Simulation summary

wurtzite InP in No. 186, +2.25% shear strain between [11-20] and [1-100] by GFN1-xTB (tight binding) → softest optical mode frequency at q = 0 (negative if unstable) 45.72 cm-1
ZnSnO3 in R32 by SevenNet-0 (machine-learned potential) → softest optical mode frequency at q = 0 (negative if unstable) 80.33 cm-1
monoclinic O7ScSi2Y in No. 5, +3.6% biaxial strain in the (001) plane by r2SCAN meta-GGA → softest optical mode frequency at q = 0 (negative if unstable) 108.7 cm-1, average high-frequency dielectric constant 3.231, directionally averaged long-wavelength refractive index 1.798
ZrGeO4 in Cmmm by PET-MAD-S 1.6 (machine-learned potential) → softest optical mode frequency at q = 0 (negative if unstable) 139.6 cm-1
B2 RuAl in Pm-3m, -1.5% uniaxial strain along [001] by PET-OMAD-S (machine-learned potential) → softest optical mode frequency at q = 0 (negative if unstable) 317.2 cm-1
KNO2 in Imm2 by r2SCAN meta-GGA → softest optical mode frequency at q = 0 (negative if unstable) 93.68 cm-1
ScGaGeO in R-3m by MACE-MPA-0 (machine-learned potential) (remark: doubtful: it relaxed to a cell whose proportions differ from the given one's by over 8%) → softest optical mode frequency at q = 0 (negative if unstable) 61.46 cm-1
V2MoRu in Fm-3m by r2SCAN meta-GGA → softest optical mode frequency at q = 0 (negative if unstable) 200.1 cm-1
orthorhombic NbO5W in No. 47 by SevenNet-0 (machine-learned potential) → softest optical mode frequency at q = 0 (negative if unstable) -168.5 cm-1
orthorhombic ordered Cd0.5Zn0.5F2 in No. 65, at 6 GPa by DFT (PBEsol) → softest optical mode frequency at q = 0 (negative if unstable) -69.30 cm-1
tetragonal O6SnSrTi2 in No. 123 by DFT (PBEsol) → softest optical mode frequency at q = 0 (negative if unstable) -158.4 cm-1
monoclinic ordered Sn0.25Ge0.75O2 in No. 3, +2% uniaxial strain along [001], other dimensions held by DFT (PBEsol) → softest optical mode frequency at q = 0 (negative if unstable) 156.9 cm-1, average high-frequency dielectric constant 4.841, directionally averaged long-wavelength refractive index 2.200